{"formula": "Y2SnC", "sg": "No. 166", "xc": "PET-OMat-S (machine-learned potential)", "remark": "without LO-TO splitting", "top zone-centre optical mode [cm^-1]": 431}
{"formula": "RhGe2", "sg": "No. 140", "xc": "optB88-vdW", "remark": "without LO-TO splitting", "top zone-centre optical mode [cm^-1]": 242}